Calculated properties

LuSe (space group P63/mmc, No. 194) | MS-PBEl | mean density of states in a window of roughly ±0.4 eV centred on EF: 0.338 states/eV per atom
AgIn4LiSn2Sr2 (space group Aem2, No. 39), (2+2) SL | DFT-r2SCAN | mean density of states in a window of roughly ±0.4 eV centred on EF: 0.220 states/eV per atom
Fe2Ta3 (space group I4/mmm, No. 139) | DFT-PBEsol | mean density of states in a window of roughly ±0.4 eV centred on EF: 0.809 states/eV per atom | spin polarisation in the vicinity of the Fermi level: -1.09 % | maximum spin magnetic moment on a single atom: 1.869 μ_B
cubic perovskite BaNbO3 | DFT-PBEsol | mean density of states in a window of roughly ±0.4 eV centred on EF: 0.244 states/eV per atom
Fe3WZr2 (space group R-3m, No. 166) | DFT-HSE06 | mean density of states in a window of roughly ±0.4 eV centred on EF: 0.414 states/eV per atom | spin polarisation in the vicinity of the Fermi level: 38.80 % | maximum spin magnetic moment on a single atom: 3.027 μ_B
CoIr2Mn (space group P4/mmm, No. 123) | HISS | mean density of states in a window of roughly ±0.4 eV centred on EF: 0.497 states/eV per atom | spin polarisation in the vicinity of the Fermi level: 17.60 % | maximum spin magnetic moment on a single atom: 3.857 μ_B
BCW (space group P2/m, No. 10), (1+1) SL | DFT-HSE06 | mean density of states in a window of roughly ±0.4 eV centred on EF: 0.244 states/eV per atom
BCVW (space group Pmn21, No. 31), (1+1) SL | r²SCAN-L | mean density of states in a window of roughly ±0.4 eV centred on EF: 0.325 states/eV per atom